DFT results

compound & space group & system & functional & remark & result \\
\hline
Σ9 (5 5 11)/(1 1 13)[1-10] asymmetric tilt grain boundary in diamond-cubic Si & - & - & HSE & from thin grains and few k-points, so it can be tenths of an eV off; a lower structure may exist & computed band gap 1.26 eV; highest occupied level relative to the bulk valence band maximum -0.07 eV; lowest unoccupied state relative to the bulk CB minimum 0.08 eV \\
In-Ga-O in the amorphous phase (In:Ga at. ratio 1:2) & - & H atom (neighbours In at 1.93 Å (which has 4 O), In at 2.03 Å (4 O); nearest O at 2.77 and 2.79 Å) at an O vacancy holding one H (charge 0; as H on metal; the missing O was bonded to 2 In and 1 Ga; nearest metals In at 1.8 Å, Ga at 1.9 Å, In at 2.4 Å, Ga at 3.2 Å and Ga at 3.3 Å) & HSE06 on r²SCAN geometries & not checked against measurements; a learned potential made the glass; it may ionize in a larger cell; this form is never the stable one in HSE06 & ¹H isotropic hyperfine parameter a 162 MHz; ¹H hyperfine coupling tensor principal component (smallest in magnitude) 152 MHz; ¹H A-tensor principal value (middle by absolute value) 155 MHz; principal hyperfine parameter A$_{ii}$ of ¹H (largest in magnitude) 179 MHz \\
gas-phase reaction GeBr2 → GeBr + Br & - & - & ωB97M-V//PBE0-D3(BJ) & - & enthalpy of bond dissociation at 298 K 321.2 kJ/mol; reaction Gibbs free energy at 298 K and 1 bar 287 kJ/mol; reaction Gibbs free energy at 500 K and 1 bar 263 kJ/mol; reaction Gibbs free energy at 700 K and 1 bar 239 kJ/mol \\
iPr-dad adsorbed on Ni(111) & - & iPr-dad: 1,4-diisopropyl-1,4-diazabutadiene & rev-vdW-DF2 & - & shortest N–Ni bond length between adsorbate and surface 1.91 angstrom; shortest C–Ni bond length between adsorbate and surface 2.04 angstrom; longest C-C bond length in the adsorbate 1.53 angstrom; r$_{max}$(C–N), adsorbate-internal bonds 1.50 angstrom \\
aqueous complex formation ([Zn(H$_2$O)$_6$]^2+ + CO$_3$^2- = [Zn(HCO$_3$)(OH)(H$_2$O)$_3$] + 2 H$_2$O) & - & ligand, in any protonation state: carbonate & LC-ωPBE-D3(BJ)/SMD//B3LYP-D4 with no outer waters & the same calculation in ωB97M-V/SMD missed its lab check; the method's mean absolute error on like measurements is 8.8 log units & log K for binding at 25 °C 15.5 \\
gas-phase reaction CdMe2 + HF → CdMeF + CH4 & - & - & transition-state theory on PBE0-D3(BJ) & not checked against measurements; the barrier from the reactants' complex may be much higher & log10(k$_{obs}$/s⁻¹) under pseudo-first-order conditions, 100 Pa co-reactant, 200 °C 0.7; log10(k$_{obs}$/s⁻¹) under pseudo-first-order conditions, 100 Pa co-reactant, 300 °C 1.3; log10(k$_{obs}$/s⁻¹) under pseudo-first-order conditions, 100 Pa co-reactant, 400 °C 1.7 \\
elementary step BH$_3$* → BH$_2$* + H* on O-covered Mo(110) with 8.0 preadsorbed O atoms per nm² & - & A = 1.12 nm² & harmonic transition-state theory on optB88-vdW//rev-vdW-DF2 & the same calculation in rev-vdW-DF2 missed its lab check on clean surfaces' barriers; any barrier to entering the layer is left out & log10(s$_r$) at 300 °C, with s$_r$ the reactive sticking coefficient without blocking by the layer 0.0 \\
V_O near the a-Al$_2$O$_3$/a-InGaZnO$_4$ interface & - & 2-coordinated site (all Al) in amorphous Al$_2$O$_3$, 2.0 Å away from interface 2 & TASK & one site in one model; one charge is only metastable; not converged with the cell's size; a lower structure may be missing; the same calculation in HSE06 missed its lab check & thermodynamic transition level ε(+2/+1) relative to the valence band maximum of amorphous InGaZnO$_4$ 4.20 eV; thermodynamic transition level ε(+2/0) relative to the valence band maximum of amorphous InGaZnO$_4$ 3.24 eV \\
decomposition of adsorbed SiBr$_4$ to adsorbed SiBr$_3$ and adsorbed Br on the silicon-terminated (10$\bar{1}$1) face of hexagonal MoSi$_2$ & - & - & harmonic transition-state theory on optB88-vdW//rev-vdW-DF2 & the same calculation in rev-vdW-DF2 missed its lab check on barriers; the surface itself rearranges & 200 °C forward rate constant, log10(k/s⁻¹) 7.2; 300 °C forward rate constant, log10(k/s⁻¹) 8.2; 400 °C forward rate constant, log10(k/s⁻¹) 9.0; log10 of the reverse rate coefficient in s⁻¹ per surface site at 300 °C, for unit coverages of the reacting species -0.8; log10 of the reaction probability per gas-surface collision at 300 °C -3.0 \\
beta-Ga$_2$O$_3$ & C2/m, no. 12 & gallium self-interstitial, total spin moment of 0 μB in the +3 charge state and 1 μB in the +2 charge state & r²SCAN & one charge is never the lowest (negative U); from an extrapolated curve; such barriers missed their lab check, and real ones can be far lower & classical electron-capture energy barrier from the crossing of the configuration-coordinate curves, initial charge +3 0.14 eV; E$_b$ (Marcus), electron capture, q = +3 0.17 eV \\
(10$\bar{1}$0) Zn surface & P6$_3$/mmc, no. 194 & 15.8 Å slab model cut between planes separated by 1.51 Å, positions optimized in a (1×1) cell, zinc site 0.14 Å deeper than the outermost atom & r²SCAN & may depend on the slab's thickness & outward displacement from the ideal bulk position 0.38 angstrom; lateral atomic relaxation from the bulk-truncated position 0.31 angstrom; net Bader charge 0.02 e; nearest-neighbor Zn-Zn distance 2.608 angstrom \\
tungsten at the coincidence-lattice interface of rhodium (111) with the titanium-terminated (111) face of TiN & - & area per solute 1.00 nm², supercell with 16:13 surface cells, rotation angle 13.9°, in-plane strains in TiN of -0.4% and -0.4% & RPBE & the same calculation in r2SCAN missed its lab check; an idealized interface, with no sites tried inside the TiN; the conductor would break within itself first & Rice-Wang strengthening energy per solute atom (positive = strengthening, negative = embrittling), solute remaining on the Rh surface -0.49 eV \\
CH$_3$NCH* → CH$_3$N* + CH* on Si-terminated Mo$_3$Si(110) & - & - & rev-vdW-DF2 & this method missed its lab check & barrier height from the adsorbed reactant to the transition state 0.93 eV \\
bare GaN(10$\bar{1}$0) surface & - & Hf atom (in C6H18HfN3; bonded to 3 N, and to 2 N of the surface) of the adsorbed product of the step Hf(NMe2)4 → Hf(NMe2)3* + NMe2*, coverage = 1.01/nm2 & HSE06 ΔSCF on r²SCAN+rVV10 geometries & its lab check passed, but had no case like this; its calibration, in a metal, may not carry over; the product may have lower forms; less sure for a transition metal in a compound & Hf 4f7/2 binding energy (referenced to the vacuum level of the adsorbate-free surface, calibrated to one measured line) 21.27 eV \\
the gas-phase dissociative electron attachment e⁻ + W(SiMe3)F5 → W(SiMe3)F4⁻ + F & - & - & PBE0-D3(BJ)//ωB97X-D3(BJ) & not checked against measurements & E$_{th}$ (thermochemical, 0 K) 2.07 eV \\
amorphous SiO$_2$ surface with 4.1 OH groups per nm² & - & band of the antisymmetric C-H stretch of CH3 bonded to Si (4 modes per cell) at the reacting site before the step O-H* + O-SiMe2(NMe2)* → (O)2SiMe2* + HNMe2 (earlier: SiMe2(NMe2)2 binds at O-H and loses NMe2 as HNMe2), simulation cell of 1.5 nm² & GGA-PBEsol & not checked against measurements; one small patch, and a learned potential made the glass; rough, from few k-points & IR intensity per cell summed over both in-plane directions 5.0 km/mol \\
splitting of surface-bound Mo(NH)(PF$_3$)$_3$ into surface-bound MoN(PF$_3$)$_3$ and one hydrogen adatom on the (001) face of beta-Mo$_2$N terminated by molybdenum and nitrogen & - & - & harmonic transition-state theory on RPBE//rev-vdW-DF2 & the program warned about an electronic state & log10 of the reverse rate coefficient in s⁻¹ per surface site at 300 °C, for unit coverages of the reacting species 6.8 \\
gaseous AlBr3 in the saturated vapor over solid Al2Br6 & - & molecular crystal in the P21/c structure, primitive cell of 2 formula units & r²SCAN+rVV10//rev-vdW-DF2 & the same calculation in rev-vdW-DF2 missed its lab check on differences between like compounds; melting and decomposition are ignored; a very soft mode may overstate the entropy and pressure & mole fraction at the temperature giving a vapor pressure of 1 Torr 0.00012 \\
TiN(111), with a full layer of NH in the places of the next N & - & reaction N-H* + MoO2Cl2 → N-MoOCl2(OH)*, 0.93 nm² cell & r²SCAN+rVV10 & - & d$_{TS}$(H–O) of the bond formed in the reaction 1.01 angstrom; d$_{TS}$(Mo–N) of the bond formed in the reaction 3.24 angstrom; d$_{TS}$(N–H) of the bond cleaved in the reaction 1.69 angstrom; lower bound on the imaginary frequency of the transition state 45 cm^-1; zero-point energy of the transition state less that of the separated reactants -0.03 eV \\
product complex for the gas-phase abstraction reaction MoO$_2$Br$_2$ + H → MoO$_2$Br + HBr & - & in the doublet electronic state & PW6B95-D3(BJ)//ωB97X-D3(BJ) & not checked against measurements & enthalpy relative to the separated reactants at 298 K -62.7 kJ/mol \\
gas-phase reaction YCl2 → YCl + Cl & - & - & ωB97M-V//PBE0-D3(BJ) & not checked against measurements & enthalpy of bond dissociation at 298 K 474.3 kJ/mol; reaction Gibbs free energy at 298 K and 1 bar 445 kJ/mol; reaction Gibbs free energy at 500 K and 1 bar 423 kJ/mol; reaction Gibbs free energy at 700 K and 1 bar 402 kJ/mol \\
bare α-MoO3(010) & - & etch step ClF3(g) → ClF2 (on 1 O) + F (on 1 Mo) (ClF3 breaking its Cl-F bond), 1.29 nm² cell & rev-vdW-DF2//r²SCAN+rVV10 & not checked against measurements; the slab may be too thin & intrinsic barrier from the adsorbed state 0.45 eV; E$_{TS}$ relative to the separated reactants 0.21 eV; activation barrier in the reverse direction 0.03 eV; max_(i<j) (E$_j$ − E$_i$) along the reaction path 0.45 eV \\
Pca2₁ ZrO$_2$ with 9.38% Ba on cation sites, compensated by vacancies on 4.69% of O sites & - & no applied stress, random alloy modelled by one Zr$_{29}$Ba$_3$O$_{61}$ SQS, single-domain, axis convention: 1 the longest axis, 3 parallel to P on the fluorite-referenced branch & r²SCAN+rVV10 & the polar phase is strongly distorted & piezoelectric tensor component e33 at fixed internal coordinates 0.36 C/m²; internal-strain part of the piezoelectric stress constant e33 -1.39 C/m²; clamped-ion elastic stiffness C33 397 GPa \\
rutile GeO$_2$ & - & germanium vacancy, charge -3, spin 1/2, about C1 symmetry, nucleus: O with 2 Ge at 1.77 Å, 2.78 Å from the atom with the most spin & HSE & - & ¹⁷O HFC principal value A$_{ii}$ (lowest in magnitude) -3.23 MHz; ¹⁷O principal hyperfine coupling constant (middle by magnitude) -3.33 MHz; principal component of A(¹⁷O) with the largest absolute value -12.0 MHz; core correction A$_{1c}$ to the ¹⁷O Fermi-contact hyperfine coupling 2.11 MHz \\
pseudomorphic Mo/TiN(100) with a clean substrate surface & - & - & r²SCAN+rVV10 & - & biaxial misfit strain relative to the film's own bcc (100) plane (tensile positive) -5.0 % \\
bare InP(110) surface & - & surface In atom (bonded to 3 P, and to Cl of the adsorbate; 0.2 Å below the adsorbate-free surface's top heavy atom) beside reacted Cl2 (split into Cl (on In) and Cl (on P)), coverage = 0.68/nm2 & r²SCAN on r²SCAN+rVV10 geometries & other products may be lower & ground-state QTAIM charge of In 1.09 e; final-state Bader charge of In, including the core-hole charge 1.28 e \\
bare Ru(0001) vs. methylated a-SiO$_2$ as a SiOCH model (2.8 nm⁻² Si-CH$_3$, 1.4 nm⁻² OH) & - & initial uptake of (2,4-dimethylpentadienyl)(ethylcyclopentadienyl)ruthenium after the inhibitor acetylacetone (enol) (100 Pa; a layer with a one-molecule gap in each cell wherever it stays), precursor pressure at the surface 10 Pa & transition-state theory on optB88-vdW//r²SCAN+rVV10 (no better than guessing on published processes) & r2SCAN+rVV10 missed its lab check on sticking probabilities; first steps on ideal surfaces, not a film's selectivity; one patch of a glass that a learned potential made; the slab may have a lower form; this approach missed its lab check on selectivity; uptake on Ru(0001) may be too high; uptake on SiOCH may be too low & log10 uptake rate on Ru(0001) minus log10 uptake rate on SiOCH at 250 °C 7.5; log10 uptake rate on Ru(0001) minus log10 uptake rate on SiOCH at 350 °C 6.1 \\
gaseous GeMeF⁺ & - & doublet, cation of: fluoro(methyl)germanium & ωB97X-D3(BJ) & - & zero-point energy 1.017 eV; lowest harmonic frequency 108 cm^-1; highest harmonic vibrational frequency 3226 cm^-1 \\
Al(C$_2$H$_5$)$_2$F/RuAl(100) (Al-terminated) & - & - & r²SCAN+rVV10//rev-vdW-DF2 & the same calculation in rev-vdW-DF2 missed its lab check on binding energies & harmonic Gibbs free energy of adsorption at 10 Pa and 200 °C -0.89 eV; harmonic Gibbs free energy of adsorption at 10 Pa and 300 °C -0.59 eV; harmonic Gibbs free energy of adsorption at 10 Pa and 400 °C -0.29 eV \\
an extra Zn atom in amorphous AlN & - & charge 0, mean over cells & r²SCAN & a learned potential made the glass & Q$_{Bader}$(Zn) at the initial minimum of the migration path -0.11 e; net spin moment at the start of migration 0 μ_B; distance from Zn to its nearest atom at the start of migration 1.96 angstrom; elastic strain energy of the glass network at the start of migration 2.98 eV \\
Ti & P6$_3$/mmc, no. 194 & (0001) I2 intrinsic stacking fault, short supercell & PBEsol on r²SCAN geometries & the same calculation in r2SCAN missed its lab check on alloys & fault energy per unit area 326 mJ/m² \\
one Se atom on free-standing monolayer 1H-WS2 with one S vacancy in the upper face & - & - & RPBE-D3(0) on r²SCAN+rVV10 geometries & barely checked against measurements & binding energy E$_b$ at the lowest-energy site (with respect to the isolated atom, positive for binding) 4.98 eV \\